DFT results

HSE06 predicts that the V_Mg–Sc_Mg pair in MgO (charge +2, spin 3/2, about C2v symmetry, nucleus: O with 6 Mg at 2.08 to 2.13 Å, 2.95 Å from the atom with the most spin, mean of 4 alike) has an isotropic ¹⁷O hyperfine coupling a of -0.39 MHz, an axial ¹⁷O hyperfine coupling b (A∥ = a + 2b) of -1.40 MHz, a quadrupole coupling eQVzz/h of ¹⁷O of -0.54 MHz, a field-gradient asymmetry η of 0.67, a net spin on the atom (in its Voronoi cell) of 0.022 electrons and a net p spin on the atom (in its PAW sphere) of 0.021 electrons.